Simulation summary

Formula & Symmetry & Case & Theory & Remark & Result & measured \\
\hline
In3Ga2N3Sb2 & #44 & - & DFT (PBEsol) & - & mean density of states in a window of roughly ±0.2 eV centred on E_F 0.191 states/eV per atom & - \\
In2CS & I-42d & +4.5% uniaxial strain along [110], other dimensions held & HSE06 hybrid DFT & - & calculated smallest direct gap 1.229 eV; median photon energy hν for optical transitions 5.633 eV; strain energy per atom 17.60 meV/atom; axial stress under uniaxial loading (tensile positive) 5.893 GPa & - \\
FeNbF6 & Fm-3m & spins ferromagnetic & DFT (PBEsol) & - & mean density of states in a window of roughly ±0.4 eV centred on E_F 0.570 states/eV per atom; spin polarization ratio near the Fermi energy -98.37 %; max. atomic spin moment m_s 3.492 Bohr magnetons; shear modulus (VRH average) 27.85 GPa; modulus of elasticity (Hill average) 75.22 GPa; C11 176.9 GPa & - \\
SnCd3STe3 & #156 & - & LAK & - & calculated smallest direct gap 1.591 eV & - \\
AcLaTl2Te3Se & C2/m & -0.5% biaxial strain in the (001) plane & PBE0 & - & calculated E_g 2.44 eV & - \\
S & #154 & +3% (11-20) biaxial strain & rev-vdW-DF2 & doubtful: it relaxed to a cell whose proportions differ from the given one's by over 8% & calculated E_g 1.48 eV & unstrained S (orthorhombic, Fddd): band gap 2.6 eV \\
La2NiPtO6 & #12 & 120° spin-spiral state & WC & - & calculated E_g 0.71 eV & - \\
ordered AgBr0.5I0.5 & #123 & - & DFT (PBEsol) & - & volume 25.0 Å^3/atom & - \\